Simulation summary

fluorinated wurtzite ZnO(10-10) with 11.9 F per nm², F atom (bonded to 2 Zn of the surface; one of 3 alike) of reacted NF3 (split into NO (with O from the slab, with no bond to the surface) and 3 × F (on Zn)), at a coverage of 0.75/nm² by r2SCAN+rVV10 (remark: the surface is metastable, as it has a lower form; other products may be lower) → minimum F–Zn bond distance to the substrate 1.90 Å, largest F(adsorbate)–Zn(surface) bond distance 1.98 Å, vertical offset Δz from the highest non-H atom of the pre-adsorption surface -1.5 Å